First-principles data

[r2SCAN] KInC2O6 in R-3, +1.6% biaxial strain in the (0001) plane: ε⊥ (normal to the (0001) plane) = -2.394 %
[HSE06] AlGeP in P3m1, on the lattice of AlSiP: calculated band gap Eg = 1.19 eV